{"compound": "FeRh4AgGa2", "space_group": "P4/mmm, tetragonal", "method": "r²SCAN", "atomic volume [Å3/atom]": 14.0}
{"compound": "CrMoPAs3", "space_group": "Cm, monoclinic", "method": "r²SCAN", "atomic volume [Å3/atom]": 15.4}
{"compound": "InGaS3", "space_group": "Cmc21, orthorhombic", "system": "+2.4% isotropic strain within the (010) plane", "method": "rev-vdW-DF2", "atomic volume [Å3/atom]": 23.2}
{"compound": "HfIr8", "space_group": "I4/mmm, tetragonal", "method": "SG4", "atomic volume [Å3/atom]": 14.6}